Within rev-vdW-DF2, Ni substituting for one Al atom at a depth of 2.2 Å in Al/Rh-terminated RhAl(110) is found to have a perpendicular height of nickel measured from the outermost atoms of the clean surface of -2.21 Å, an off-centre displacement of the nickel atom of 0.03 Å, a nearest-neighbor Ni–Rh distance of 2.52 Å, a nearest-neighbor Ni–Al distance of 2.94 Å, a Bader effective charge of Ni of 0.08 e and a maximum relaxation distance of any host atom of 0.09 Å.
Ni substituting for one Rh atom in the first layer of the Rh(111) surface was studied in rev-vdW-DF2, where its perpendicular height of nickel measured from the outermost atoms of the clean surface equals -0.07 Å, its off-centre displacement of the nickel atom equals 0.07 Å, its nearest-neighbor Ni–Rh distance equals 2.59 Å, its Bader effective charge of Ni equals 0.13 e and its maximum relaxation distance of any host atom equals 0.01 Å.
Within rev-vdW-DF2, substitutional Ni at the Mo site 4.6 Å below the Mo/Si-terminated (110) surface of tetragonal MoSi$_2$ is found to have a perpendicular height of nickel measured from the outermost atoms of the clean surface of -4.50 Å, an off-centre displacement of the nickel atom of 0.06 Å, a nearest-neighbor Ni–Si distance of 2.58 Å, a Bader effective charge of Ni of -0.18 e and a maximum relaxation distance of any host atom of 0.03 Å.
substitutional Ni at a site 4.6 Å below the W(100) surface was studied in rev-vdW-DF2, where its perpendicular height of nickel measured from the outermost atoms of the clean surface equals -4.70 Å, its off-centre displacement of the nickel atom equals 0.06 Å, its nearest-neighbor Ni–W distance equals 2.69 Å, its Bader effective charge of Ni equals -0.32 e and its maximum relaxation distance of any host atom equals 0.08 Å.